DFT results

## Hf6CO (C2/m)
r2SCAN meta-GGA results
plasma energy: 3.08 eV
rms electron group velocity at EF: 3.45 ×10⁵ m/s
ρ0λ product: 19.8 ×10⁻¹⁶ Ω m²
minimum plasma frequency: 2.44 eV
largest intraband plasma frequency: 3.98 eV
ρ × λ (best axis): 12.1 ×10⁻¹⁶ Ω m²

## La3Cu4Ag2 (C2/m)
r2SCAN meta-GGA results
plasma energy: 4.56 eV
rms electron group velocity at EF: 5.42 ×10⁵ m/s
ρ0λ product: 13.4 ×10⁻¹⁶ Ω m²
minimum plasma frequency: 3.73 eV
largest intraband plasma frequency: 4.99 eV
ρ × λ (best axis): 11.2 ×10⁻¹⁶ Ω m²

## MnAu4Zn7 (P-1)
r2SCAN meta-GGA results
plasma energy: 4.12 eV
rms electron group velocity at EF: 5.95 ×10⁵ m/s
ρ0λ product: 18.9 ×10⁻¹⁶ Ω m²
minimum plasma frequency: 3.67 eV
largest intraband plasma frequency: 4.60 eV
ρ × λ (best axis): 15.8 ×10⁻¹⁶ Ω m²

## La2YScP4 (P2/m)
r2SCAN meta-GGA results
plasma energy: 1.06 eV
rms electron group velocity at EF: 3.91 ×10⁵ m/s
ρ0λ product: 185 ×10⁻¹⁶ Ω m²
minimum plasma frequency: 0.99 eV
largest intraband plasma frequency: 1.17 eV
ρ × λ (best axis): 155 ×10⁻¹⁶ Ω m²

## SrIr2Al3 (Cmcm)
r2SCAN meta-GGA results
plasma energy: 3.39 eV
rms electron group velocity at EF: 4.67 ×10⁵ m/s
ρ0λ product: 21.9 ×10⁻¹⁶ Ω m²
minimum plasma frequency: 3.33 eV
largest intraband plasma frequency: 3.43 eV
ρ × λ (best axis): 20.2 ×10⁻¹⁶ Ω m²

## La4MgNi2 (Cc)
r2SCAN meta-GGA results
plasma energy: 1.59 eV
rms electron group velocity at EF: 1.69 ×10⁵ m/s
ρ0λ product: 35.1 ×10⁻¹⁶ Ω m²
minimum plasma frequency: 1.43 eV
largest intraband plasma frequency: 1.73 eV
ρ × λ (best axis): 30.8 ×10⁻¹⁶ Ω m²

## IrIn6Ge2 (P-62m)
r2SCAN meta-GGA results
plasma energy: 4.79 eV
rms electron group velocity at EF: 8.17 ×10⁵ m/s
ρ0λ product: 18.4 ×10⁻¹⁶ Ω m²
minimum plasma frequency: 4.24 eV
largest intraband plasma frequency: 5.73 eV
ρ × λ (best axis): 13.4 ×10⁻¹⁶ Ω m²

## RhAuAl2 (Amm2)
r2SCAN meta-GGA results
plasma energy: 5.48 eV
rms electron group velocity at EF: 7.23 ×10⁵ m/s
ρ0λ product: 12.9 ×10⁻¹⁶ Ω m²
minimum plasma frequency: 5.26 eV
largest intraband plasma frequency: 5.72 eV
ρ × λ (best axis): 11.9 ×10⁻¹⁶ Ω m²